Within r2SCAN-L, the point defect Mn_Rh in Zr₃Rh₂PdAl₃ (#157) (1/6 substitution) is found to have a mean density of states in a window of roughly ±0.4 eV centred on EF of 0.552 states/eV per atom.
YMn₂B₂ (#139) was studied in r2SCAN-L, where its mean density of states in a window of roughly ±0.2 eV centred on EF equals 0.623 states/eV per atom, its spin polarization near the Fermi level equals 26.63 % and its largest on-site spin moment equals 1.075 μB.
Within PBEsol+D3(BJ), a neutral Ga interstitial in InGa7Se5S3 (P3m1) (48-atom cell, from the pure elements) (remark: doubtful: it includes the strain energy of another functional's geometry) is found to have a formation energy of 1.34 eV.
Al₅As₂Sb₃ (#8) was studied in r2SCAN+rVV10 (remark: doubtful: it includes the strain energy of another functional's geometry), where its formation energy equals -0.35 eV per atom.
Within r2SCAN, the point defect In_Al in Ca₂MgAl₃ (#166) (1/24 substitution) is found to have an energy of substitution of -0.29 eV.
Within HSEsol, the (110) facet of Ta₃Ni₂ (#139) (film 6.7 angstroms in thickness) is found to have a work function φ of 4.59 eV.
CaRuGa₂ (#166) was studied in TM, where its mean density of states in a window of roughly ±0.2 eV centred on EF equals 0.441 states/eV per atom and its average Fermi velocity equals 5.584 10⁵ m/s.
Al substituting for Sn in Ta3Sn (Pm-3n) (1 in 16) was studied in r2SCAN, where its mean density of states in a window of roughly ±0.4 eV centred on EF equals 0.930 states/eV per atom.
The point defect Cl_O in Ba₂MgMoO₆ (#225) (1/24 substitution) was studied in r2SCAN, where its ⟨d⟩ from the doped site to its 2 NNs equals 2.340 Å and its relative change in volume per atom equals 3.377 %.
Sr12AgPt3 (R-3) was studied in SG4, where its calculated Eg equals 0.00 eV.
Within HSE06, the (100) facet of Y₂RhNiAl (#44) (film 6.2 angstroms in thickness) is found to have a work function φ of 3.29 eV.
The point defect Br_P in cadmium silicon phosphide (#122) (1/16 substitution) was studied in PBEsol, where its energy of substitution equals 1.32 eV.
Within HSE06, the point defect S_P (site 1 of 3) in Ca₂Ir₃RhP₄ (#21) (1/12 substitution) is found to have an energy of substitution of 0.82 eV.
ScAlTa₂O₈ (#65) was studied in MACE-MPA-0 (machine-learned potential), where its formation energy equals -3.18 eV per atom.
Within LDA, the neutral point defect Hᵢ in CaCu₆O₈ (#225) (calculated in a cell of 30 atoms) is found to have a mean density of states in a window of roughly ±0.4 eV centred on EF of 0.453 states/eV per atom.
The (11-20) surface of Sc2PAs (P63/mmc) (7.5 Å film) was studied in r2SCAN, where its mean distance to the closest neighbouring atom equals 2.588 Å, its slab thickness between the outermost nuclei equals 5.856 Å and its shortest interatomic distance equals 2.552 Å.
Ta2Ti3Nb4 (Fmmm) was studied in HSE06 (remark: doubtful: the cell and its end members may not have kept one structure), where its enthalpy of mixing ΔH_mix from the Fmmm end members Ta₅Nb₄ and Ti₅Nb₄ equals 33.65 meV atom⁻¹.
U3ReO12 (Im-3m) was studied in r2SCAN, where its formation energy equals -2.84 eV per atom.
Sb substituting for Pt in B20 PtAl (P213) (1 in 16) was studied in HSE06, where its mean density of states in a window of roughly ±0.4 eV centred on EF equals 0.196 states/eV per atom.
Within HSE06, the (10-10) surface of D019 WIr3 (P63/mmc) (14.3 Å film) is found to have a calculated Eg of 0.00 eV.
SrMnRhGe₂ (#119) was studied in SevenNet-l3i5 (machine-learned potential), where its bulk modulus B equals 54 GPa.
The point defect Ta_Zr in Zr₂AgS₄ (#141) (1/8 substitution) was studied in PBEsol, where its energy of substitution equals 1.92 eV.
Cr substituting for V in Ca2VO3 (C2/m) (1 in 8) was studied in HSE06, where its lattice parameter a equals 5.653 Å, its unit cell dimension b equals 3.310 Å, its c equals 7.886 Å, its ⟨d⟩ from the doped site to its 6 NNs equals 2.232 Å and its relative change in volume per atom equals 0.293 %.
The (11-20) surface of AlBiS2 (R-3m) (5.2 Å film) was studied in mBEEF, where its mean density of states in a window of roughly ±0.2 eV centred on EF equals 0.058 states/eV per atom.